Within SevenNet-0 (machine-learned potential), tetragonal SnMoTi in I4/mmm is found to have an E_form of -0.2 eV atom⁻¹.
V_Tl (q = 0) in rhombohedral TlAsTe2 in R3m (28-atom simulation cell, with respect to the elemental phases) was studied in DFT-LDA, where its E_f equals 0.7 eV.
Within r2SCAN meta-GGA, a neutral Ag vacancy in MgY2Ag in Fm-3m (32-atom cell, from the pure elements) is found to have an E_f of 2.0 eV.
Sn_Si (site 4 of 4) in 8H-SiC (dopant: Sn, 3.12%) was studied in AM05, where its theoretical maximum gap around the Fermi energy equals 1.554 eV and its theoretical occupied-unoccupied gap equals 1.554 eV. When undoped SiC (8H, P63mc) is measured, the band gap is 2.86 eV (indirect, exciton gap).